Computed values

crystal & symmetry & case & functional & remark & result \\
\hline
SrAu4As2 & P42/mnm & neutral Au-on-As antisite, 28-atom cell & PBEsol & - & DOS near E$_F$ (about ±0.4 eV) 0.328 states/eV per atom \\
hexagonal TiGe$_2$ (titanium digermanide) & P6$_2$22 & - & HSE06 & - & DOS near E$_F$ (about ±0.4 eV) 0.339 states/eV per atom \\
monoclinic MnFe$_3$Ni$_4$ & P2/m & - & vdW-DF-cx & - & DOS near E$_F$ (about ±0.4 eV) 0.898 states/eV per atom; spin polarization near E$_F$ -34.78 %; largest atomic spin magnetic moment 3.143 μB \\
tetragonal VCrPd$_{14}$ & P4/mmm & - & PBEsol & doubtful & DOS near E$_F$ (about ±0.4 eV) 1.223 states/eV per atom; spin polarization near E$_F$ 8.71 %; largest atomic spin magnetic moment 2.602 μB \\
Yb3Cu4Si4 & C2/m & - & PBEsol & doubtful: the average over energy may be far from the value at the Fermi level itself, and can even change the other way & DOS near E$_F$ (about ±0.4 eV) 3.355 states/eV per atom \\
orthorhombic Ag$_2$CuAlSn & Fmm2 & - & N12 & - & DOS near E$_F$ (about ±0.4 eV) 0.382 states/eV per atom \\
tetragonal CoNiCu & P4mm & neutral antisite Co on the Ni sublattice ($\mathrm{Co_{Ni}}$) (next to 4 Cu and 8 Ni), 54-atom supercell & r2SCAN & - & DOS near E$_F$ (about ±0.4 eV) 0.832 states/eV per atom; spin polarization near E$_F$ -64.14 %; largest atomic spin magnetic moment 2.047 μB \\
monoclinic Nb$_3$Ru$_5$Co$_2$Ag$_2$ & Pm & neutral antisite Nb on the Co sublattice ($\mathrm{Nb_{Co}}$) (next to 1 Co, 4 Nb and 7 Ru), 24-atom supercell & PBEsol & - & DOS near E$_F$ (about ±0.4 eV) 0.846 states/eV per atom; total spin magnetic moment of the cell 0.000 μB; largest atomic spin magnetic moment 0.000 μB \\
cubic MgTi$_3$C & Pm$\bar{3}$m & - & PBEsol & - & DOS near E$_F$ (about ±0.4 eV) 0.649 states/eV per atom \\
LaY2Pd9 & P4/mmm & Sc substituting for Y, 1 in 4 & r2SCAN & - & DOS near E$_F$ (about ±0.4 eV) 0.428 states/eV per atom \\
La6SiP2S3 & C2/m & - & HSE06 & - & DOS near E$_F$ (about ±0.4 eV) 0.270 states/eV per atom \\
ScAuGa & P-6m2 & Cd substituting for Ga, 1 in 12 & GAM & - & DOS near E$_F$ (about ±0.4 eV) 0.609 states/eV per atom \\
cubic ScZrRuCo & F$\bar{4}$3m & - & HSE06 & - & DOS near E$_F$ (about ±0.4 eV) 0.318 states/eV per atom \\
rhombohedral ScIr$_2$Ga$_4$ & R$\bar{3}$m & - & HSE12s & - & DOS near E$_F$ (about ±0.4 eV) 0.349 states/eV per atom \\
tetragonal Ca$_4$GaSb & P4/mmm & neutral missing Ca atom ($\mathrm{V_{Ca}}$), 24-atom supercell & PBEsol & - & DOS near E$_F$ (about ±0.4 eV) 0.585 states/eV per atom \\
hexagonal Zr$_2$V$_3$Pt & P6$_3$/mmc & - & PBEsol & - & DOS near E$_F$ (about ±0.4 eV) 1.009 states/eV per atom; Hill shear modulus 73.79 GPa; Young's modulus (Voigt–Reuss–Hill average) 195.0 GPa; C$_{11}$ 265.7 GPa; C$_{12}$ 131.3 GPa; C$_{13}$ 134.5 GPa \\